First-principles data

r²SCAN+rVV10 predicts that F adsorbed on clean Rh(100), coverage 20.9 nm⁻² (1.15 nm² cell) (remark: a rebuilt layer, which a real surface needn't reach; from a provisional projection; its electronic state is in doubt; r2SCAN+rVV10's magnetism here may be an artefact) has an average ICOHP of the intact Rh–Rh back bonds before surface modification, for a lifted surface Rh that binds 6 added F of -1.44 eV and a mean ICOHP of unbroken backbonds to Rh after surface modification (lifted surface Rh bound to 6 of the added F atoms) of -0.04 eV.